{"compound": "amorphous SnO2", "system": "reaction Sn-O + CH3OH → Sn-OCH3 + H-O of one molecule with one Sn-O bond, at one 1.93 Å bond picked for a low transition state, with the attacked Sn bonded to 5 O, and the leaving O to 2 Sn at an angle of 141° to the bond, with the molecule beside it, before it reacts", "method": "r2SCAN+rVV10", "remark": "a learned potential made the glass; other bonds change too", "Bader atomic charge Q of the attacked tin centre [e]": 2.55, "Bader charge of the leaving oxygen [e]": -1.26, "atoms-in-molecules (AIM) net charge of the molecule's oxygen [e]": -1.22, "Bader effective charge of the H atom that undergoes transfer [e]": 0.67}